Calculated properties

Q: What does MACE-MPA-0+D3(BJ) (machine-learned potential) give for rhombohedral lead zinc telluride PbZnTe2 (space group R3m, #160)?
A: The formation energy is -0.16 eV/atom.

Q: What does MACE-MPA-0 (machine-learned potential) give for monoclinic intermetallic CoCu4NiAl6 (space group P2/m, #10)?
A: The transverse speed of sound in a polycrystal is 2.591 km/s and the elastic Debye temperature is 374.1 K.

Q: What does r2SCAN meta-GGA give for Fe_Ru in tetragonal intermetallic MoRu2Ni (space group P4/mmm, #123) (site fraction 1/16)?
A: The substitution energy is 0.19 eV.

Q: What does HISS give for the (110) face of tetragonal intermetallic Sc2ZrZn (space group P4/mmm, #123) (4.5 Å thick)?
A: The density of states within about 0.2 eV of the Fermi level is 0.761 states/eV per atom.